{"formula": "bixbyite indium oxide", "sg": "Ia-3, #206", "case": "fluorine-tin pair (F_i–Sn_In), net charge 0, on the indium lattice site with 6 In–O bonds of 2.18 Å", "xc": "r2SCAN", "remark": "such values missed their lab check, which had only other elements", "initial-state In 3d binding-energy shift from the perfect crystal (one atom 2.0 Å from the defect's centre) [eV]": 0.01, "initial-state In 3d binding-energy shift from the perfect crystal (one atom 2.4 Å from the defect's centre) [eV]": -0.06, "initial-state In 3d binding-energy shift from the perfect crystal (one atom 3.4 Å from the defect's centre) [eV]": 0.11, "initial-state In 3d binding-energy shift from the perfect crystal (one atom 4.3 Å from the defect's centre) [eV]": -0.13, "initial-state In 3d binding-energy shift from the perfect crystal (one atom 5.6 Å from the defect's centre) [eV]": -0.21}